Task: estimate the HSE06@PBE result for an isolated sheet of As2Te3 in C2/m, #12 (3-layer-thick film).
Answer: computed smallest valence-to-conduction band gap at the same k-point 0.868 eV
When bulk As2Te3 (monoclinic, C2/m) is measured, the band gap is 1.0 eV (0 K).

Task: estimate the DFT (LDA) result for Co3NiSi2 in P21/m, #11.
Answer: shortest interatomic distance 2.250 Å

Task: estimate the PBE+D3(BJ) result for V_C[0] (site 2 of 2) in SnC in P63mc, #186 (32-atom supercell, Sn-rich conditions) (remark: doubtful: it includes the strain energy of another functional's geometry).
Answer: formation energy E_f 1.7 eV

Q: What does vdW-DF give for an isolated sheet of WMoTe4 in Pmma, #51 (3-layer-thick film)?
A: The cleavage energy is 0.3 J/m^2.